Q: What does r2SCAN meta-GGA give for H interstitial in amorphous In-Ga-Mg-O (In:Ga:Mg = 1:1:1) (site-averaged) (remark: a learned potential made the glass; probably too shallow; leaves out levels buried in the valence band, so may be too shallow)?
A: The occupied H single-particle level referenced to the conduction band edge, charge -1 is -1.57 eV.

Q: What does HISS give for interstitial H in amorphous Sn-Zn-O with an Sn/Zn atomic ratio of 2/1 (site-averaged) (remark: a learned potential made the glass; leaves out levels buried in the valence band, so may be too shallow)?
A: The occupied H single-particle level referenced to the conduction band edge, charge -1 is -2.61 eV.